Formula  Symmetry  Case  Functional  Result
Cu2 Mg1 Se2  -  (112̄0) surface slab, roughly 8 angstroms thick, using the ordered phase's crystallographic axes, outermost selenium atoms replaced by sulfur  DFT-PBEsol  average distance from each atom to its closest neighbor 2.338 Å; thickness between the outermost atoms 6.101 Å; substituent–host nearest-neighbor distance in the film 2.230 Å
In2GaTe2Se  Imm2  (100) surface, 8.4 Å film  DFT-HSE06  DOS within ~0.2 eV of E_F 0.346 states/eV per atom
Ga3 Hf1 Zn3  R3̄m, No. 166  -  r2SCAN+SOC  volume per atom 17.7 Å³ per atom
Ga3P2As  P63mc  -  r2SCAN+D3(BJ)-ATM  theoretical largest gap near E_F 1.388 eV; theoretical ε(lowest unoccupied) − ε(highest occupied) 1.388 eV
Au1 Cs2 Sb1  Cmcm, No. 63  neutral Sb_Au, relative to the pure elements, supercell of 32 atoms  DFT-r2SCAN  formation enthalpy 0.72 eV
In3 La3 Rh2  P1̄, No. 2  neutral V_La (14-fold site), supercell of 32 atoms  DFT-r2SCAN  average outward displacement of the defect's nearest neighbors -0.041 Å; largest displacement magnitude among host-lattice atoms 0.174 Å
Ca1 Ga6 Pt4  P6̄m2, No. 187  Pd_Pt (10-fold site), 1/12 substitution  DFT-HSE06  substitution energy E_sub 0.33 eV
GaAl5As2Sb4  P3m1  neutral As-on-Sb antisite (site 4 of 4), 48-atom cell  DFT (LDA)  theoretical largest gap near E_F 0.242 eV; theoretical ε(lowest unoccupied) − ε(highest occupied) 0.242 eV